First-principles data

SiOCH model surface of methylated a-SiO$_{2}$ (2.8 Si-CH$_{3}$/nm², 1.4 OH/nm²), tetrakis(dimethylamido)zirconium adsorbed, lateral cell area: 1.45 nm² / HSE06-D3(BJ)//r2SCAN+rVV10 (remark: not checked against measurements; one patch of a glass that a learned potential made; the slab may have a lower form) / molecular ΔE$_{ads}$ (negative for binding) -1.28 eV
gaseous TeOF3, name: trifluorooxotellurium / ωB97X-D3(BJ) / Hirshfeld atomic charge of Te 0.81 e / Hirshfeld atomic charge of O -0.14 e / minimum Hirshfeld charge on a single F atom -0.25 e / most positive stockholder (Hirshfeld) charge of any F atom -0.18 e / Hirshfeld N$_{α}$ − N$_{β}$ for the Te atom 0.01 / Hirshfeld N$_{α}$ − N$_{β}$ for the O atom 0.92
NiAl(110), terrace coverage 4.3 Cl/nm², etch step *AlCl + *Cl → AlCl2(g) (the Al is an adatom, and takes Cl from the terrace), lateral cell area of 0.92 nm² / r2SCAN+rVV10 / r(Al-Cl) at the TS, bond formed 2.92 angstrom / Ni–Cl distance at the saddle point, shorter of two bonds broken by the reaction 2.60 angstrom / Ni-Cl distance at the transition state, a bond that the reaction breaks, longer of two 4.32 angstrom / lower bound on ν‡, the imaginary frequency at the saddle point 100 cm⁻¹
water attack facilitated by H$_{3}$PO$_{4}$(aq) on the SiN_x model cluster Si(NH$_{2}$)$_{3}$-NHSiH$_{3}$ with rupture of the Si–N bond, 3 additional explicit water molecules, 1 M etchant, associative mechanism / ωB97M-V/SMD//B3LYP-D4 (remark: this method missed its lab check; the change with temperature is unreliable; probably overstates the barrier, as another protonated group would leave first; ωB97M-V's Si-N barriers are far below those from measured etch rates) / ΔG‡(80 °C, largest rise from reactants or any earlier minimum, incl. off-path) 79.2 kJ/mol / log10 of the pseudo-first-order Eyring rate constant per bond in s⁻¹ at 80 °C and 1 mol/L etchant 1.1 / ΔG‡(160 °C, largest rise from reactants or any earlier minimum, incl. off-path) 78.4 kJ/mol / log10 of the pseudo-first-order Eyring rate constant per bond in s⁻¹ at 160 °C and 1 mol/L etchant 3.5
N$_{2}$ adsorbed on bare bixbyite-structured Y$_{2}$O$_{3}$(111), undissociated, 0.52 molecules/nm² / r2SCAN+rVV10 / Bader net charge on the adsorbed molecule or its fragments -0.03 e / adsorbate-induced shift of the vacuum level -0.06 eV
clean GaN(10-10), strained by −3.0% in its plane, reaction NH3(g) → NH2* + H* (dissociative adsorption; NH2 goes to the Ga atom and H to the N atom) at two bonded surface atoms (bare Ga and bare N), 1.24 nm² cell / RPBE//r2SCAN+rVV10 (remark: not checked against measurements) / binding energy before reaction (negative if bound) -1.11 eV / reaction energy relative to the separated reactants -1.84 eV
Al in Fm$\bar{3}$m, no. 225, vacancy-trapped nitrogen, N coordinated by 4 Al, vacancy formation energy included, N referenced to gas-phase N$_{2}$ / PBEsol on rescaled r2SCAN geometries (remark: not checked against measurements; a site further from the vacancy may bind it more) / dissolution energy neglecting zero-point vibrations -0.11 eV / heat of solution with the ZPE correction calculated in r2SCAN -0.07 eV
monoclinic (P21/c) Hf0.5Zr0.5O2 with Si on 6.25% of the cation sites, clamped to the polar phase's (111) plane at +2% biaxial strain, in its own lowest orientation, one quasi-random Hf15Zr15Si2O64 cell / r2SCAN+rVV10 / cell volume per cation 33.58 Å^3 / mean of the two in-plane normal stresses (positive in tension) -0.9 GPa
electron-induced loss of a singly charged fluorine cation from gas-phase IF$_{6}$ leaving neutral IF$_{5}$ and 2 free electrons / ωB97M-V//ωB97X-D3(BJ) (remark: not checked against measurements) / thermochemical threshold E$_{th}$(0 K) 18.47 eV
transition state of the gas-phase reaction Ru(dmpd)2 + Si(OH)4 → Ru(OSi(OH)3)(dmpd) + Hdmpd, singlet path; second reactant: a molecular model of a silanol, in a model with no Si-H; surface modeled: silica; Hdmpd: 2,4-dimethyl-1,3-pentadiene, dmpd: 2,4-dimethylpentadienyl / ωB97X-D3(BJ) / H···C separation in the nascent bond 1.37 angstrom / forming-bond H-C Mayer BO 0.56
unmodified ZrO$_{2}$($\bar{1}$11) in the monoclinic phase, ordered monolayer of the carboxylic acid C5H10O2 (R-COOH → RCOO* + H*, R = butyl, H* on a surface anion), 4.51 molecules/nm², 2 per cell / BEEF-vdW on rev-vdW-DF2 geometries (remark: this kind of calculation missed its lab check; such changes were mostly too negative) / ΔΦ (vacuum level shift, no band bending) -0.82 eV
F_O in amorphous In-Ga oxide (In:Ga = 1:2), O site originally coordinated by Ga (1.83 Å) and two In (2.06 and 2.15 Å) / DD-PBE0 (remark: a learned potential made the glass; not checked against measurements; one site in one model) / trap depth E$_{c}$ − E$_{t}$ (+1/-1) 0.41 eV
Al(C$_{2}$H$_{5}$)$_{2}$Br adsorbed on the Al-terminated (110) surface of γ-TiAl / detailed balance with unit sticking on r2SCAN+rVV10//rev-vdW-DF2 (remark: the same calculation in rev-vdW-DF2 missed its lab check on binding energies; some starts fell apart, so it may be short-lived; the slab's lower magnetic state isn't used) / log10 k$_{des}$ (s⁻¹) at 200 °C 0.8 / log10 k$_{des}$ (s⁻¹) at 300 °C 3.8 / log10 k$_{des}$ (s⁻¹) at 400 °C 5.9
gaseous TeCl(NEtMe), name: chloro(ethylmethylamido)tellurium / ωB97M-V//ωB97X-D3(BJ) (remark: not checked against measurements) / vertical IP 8.26 eV / VEA 0.18 eV / adiabatic EA 1.50 eV
monoclinic (P21/c) ZrO2 with La on 12.5% of the cation sites and compensating vacancies on 3.12% of the O sites, with the dopants filling adjacent cation planes in turn, normal to the polar phase's a axis, stress-free, Zr28La4O62 cell / r2SCAN+rVV10 / mass density 5.871 g/cm3 / effective polar optical phonon frequency 315 cm⁻¹
ZrC in Fm$\bar{3}$m, no. 225, (111) coherent twin boundary with a cation twin plane / RPBE on r2SCAN geometries (remark: not checked against measurements) / fault energy per unit area 694 mJ/m²
hcp Ti (22$\bar{4}$3)[1$\bar{1}$00] symmetric tilt boundary / PBEsol + Landauer transport (remark: the same calculation in r2SCAN missed its lab check; its magnetic state is unsure) / resistance-area product 2.60 fΩ m² / average electron reflection coefficient 62.5 % / Landauer conductance per unit area 0.2400 ×10¹⁵ S/m²
alpha-Al$_{2}$O$_{3}$ in R$\bar{3}$c, no. 167, (N$_{\mathrm{O}}$–N$_{\mathrm{O}}$) defect complex, charge +1, spin 1/2, about C1 symmetry, nucleus: Al with 5 O at 1.85 to 1.97 Å and 1 N at 2.04 Å, 2.04 Å from the atom with the most spin / hybrid DFT (HSE06) (remark: the isotropic part lacks core polarization) / isotropic hyperfine parameter a for ²⁷Al -9.56 MHz / ²⁷Al anisotropic hyperfine constant b (A∥ = a + 2b) 1.59 MHz
slab model of the orthorhombic Pca21 Hf$_{0.5}$Zr$_{0.5}$O$_{2}$ (110) surface (free-standing, 8 cation layers), polarization along c, alternating Hf and Zr planes, 3 O replaced by NH per 37 Å² cell on each surface / r2SCAN+rVV10 (remark: not checked against measurements) / surface excess stress parallel to the cell edge of length 5.06 Å (positive values indicate tension) -3.69 N/m / surface stress ⊥ 5.06 Å cell edge (+ tensile, − compressive) 1.92 N/m / absolute shear surface stress along the 5.06 Å lattice vector 0.02 N/m
gas-phase dissociative ionization e⁻ + FeCp2 → FeCp + Cp⁺ + 2 e⁻ / PBE0-D3(BJ)//ωB97X-D3(BJ) (remark: not checked against measurements; a ground state's spin is unsure) / thermochemical threshold E$_{th}$(0 K) 12.10 eV
180°-twisted ZrSe$_{2}$ bilayer with AbC CbA stacking, anion sites in capitals, lowest plane first, at a biaxial strain of -4% / HSE06-D3(BJ) on r2SCAN+rVV10 geometries (remark: not checked against measurements; sensitive to the layer spacing, which this method didn't relax) / stacking energy ΔE$_{stack}$ relative to the AbC AcB registry 115.33 meV per unit cell
oxygen vacancy in TiN(001)/m-ZrO$_{2}$(010)/TiN(001) stack with 5.5 extra O atoms per nm², in m-ZrO$_{2}$, 4.6 Å from the outermost atomic plane of the electrode at interface 2, coordinated by 4 Zr, 9.2×10¹³ cm⁻² / LAK (remark: one site in one model; only metastable here) / q at E$_{F}$ of the electrode 1 e / electron transfer to the electrode from the defect (QTAIM/Bader), number of electrons 0.38
IrBi₂ in P2₁/c, structure optimized with r2SCAN, axes chosen so that c > a > b / HSE06 + Boltzmann transport with a constant mean free path (remark: the same calculation in r2SCAN missed its lab check; without dispersion, so weakly bound layers or chains may lie too far apart; its Fermi surface is small, so slight doping could change this greatly; so anisotropic that a polycrystal's value can lie far from the mean) / effective carrier density derived from the magnitude of the averaged Hall coefficient at 295 K 0.172 ×10²² cm⁻³ / μ$_{H}$/λ at 295 K (mean free path λ in nm) 1.22 cm² V⁻¹ s⁻¹
amorphous multicomponent oxide with In, Ga and Zn cations in a mole ratio of 1:3:2, in the absence of defects / DFT (r2SCAN) (remark: such values missed their lab check; a learned potential made the glass) / mean size of the quadrupole coupling C_Q of ⁶⁷Zn (highest of 6 quenched samples) 23.6 MHz / scatter (1σ) of the mean size of the quadrupole coupling C_Q of ⁶⁷Zn (over 6 quenched samples) 1.2 MHz / mean size of the quadrupole coupling C_Q of ⁷¹Ga (mean over 6 quenched samples) 16.0 MHz / mean size of the quadrupole coupling C_Q of ⁷¹Ga (lowest of 6 quenched samples) 14.4 MHz / mean size of the quadrupole coupling C_Q of ⁷¹Ga (highest of 6 quenched samples) 17.9 MHz / scatter (1σ) of the mean size of the quadrupole coupling C_Q of ⁷¹Ga (over 6 quenched samples) 1.3 MHz